DFT results

crystal	space group	system	lab value	method	remark	surface energy [J/m2]
Zr2RhAu6	C2/m	(010) surface, 5.8 Å film	-	DFT (r2SCAN)	-	1.56
TaVSi	P4/nmm	(100) surface, 15.8 Å film	-	PET-OMat-S (machine-learned potential)	-	2.73
PtPdSi₂(010)	#11	7.1 Å thick	-	DFT (r2SCAN)	-	1.54
magnesium titanate (MgTiO₃)	#2	(100) surface, 5.0 Å thick	-	hybrid DFT (HSE06)	-	0.73
Ca2AsH	P4/nmm	(100) surface, 8.7 Å film	-	DFT (PBEsol)	-	0.68
La₂TaN₃O(100)	#71	7.9 Å thick	-	DFT (LDA)	doubtful: it includes the strain energy of another functional's geometry	1.30
lanthanum diselenide (LaSe₂)	#71	(100) surface, 4.3 Å thick	-	SCAN	doubtful: it includes the strain energy of another functional's geometry	0.55
YbAu3	Pmmn	(100) surface, 4.9 Å film	-	hybrid DFT (HSE06)	doubtful: it includes the strain energy of another functional's geometry	0.62
Al5As3Sb2	Cm	(010) surface, 8.3 Å film	-	MS0	doubtful: it includes the strain energy of another functional's geometry	0.76
Pd₇In(100)	#139	9.8 Å thick	-	hybrid DFT (HSE06)	doubtful: it includes the strain energy of another functional's geometry	1.44
Ca₅PdAg₄(110)	#123	5.1 Å thick	-	DFT (PBEsol)	-	0.64
ordered Sr₀.₂₅Ca₀.₇₅Cu(11-20)	#156	6.2 Å thick	-	DFT (PBEsol)	-	0.81
RuIrCu(100)	#129	10.7 Å thick	-	hybrid DFT (HSE06)	doubtful: it includes the strain energy of another functional's geometry	2.73
RbK5P2	P3m1	(11-20) surface, 14.1 Å film	-	PET-OMAD-S (machine-learned potential)	-	0.22
hexagonal ZrO	P-62m	(10-10) surface, 7.6 Å film	-	DFT (r2SCAN)	-	2.43
TaVMo(100)	#129	7.8 Å thick	-	r²SCAN+SOC	-	2.96
LaFeSn₃(100)	#107	4.7 Å thick	-	DFT (r2SCAN)	doubtful: it includes the strain energy of another functional's geometry	0.52
cobalt (Co)	#191	(0001) surface, 3.2 Å thick	Co (Fm-3m): mean surface energy 2.282 J/m² (high temperature, near melting point)	hybrid DFT (HSE06)	doubtful: it includes the strain energy of another functional's geometry	1.61
Sr₄O₃F₂(010)	#12	5.4 Å thick	-	DFT (PBEsol)	-	1.05
NiCuAl	Cmcm	(001) surface, 7.6 Å film	-	hybrid DFT (HSE06)	doubtful: it includes the strain energy of another functional's geometry	1.92
Ag₂PO₄(001)	#70	5.9 Å thick	-	HSEsol	doubtful: it includes the strain energy of another functional's geometry	0.65
Hf₃RhCo₂Al₃(10-10)	#189	11.9 Å thick	-	hybrid DFT (HSE06)	doubtful: it includes the strain energy of another functional's geometry	2.32
Hf₂Mo₂C₃(110)	#12	9.0 Å thick	-	r²SCAN+rVV10	-	3.26
CsHgFCl₂(010)	#11	4.5 Å thick	-	DFT (r2SCAN)	doubtful: the cells may differ in a second way, such as a distortion that only some of them made, so their differences needn't come from the stated change	0.14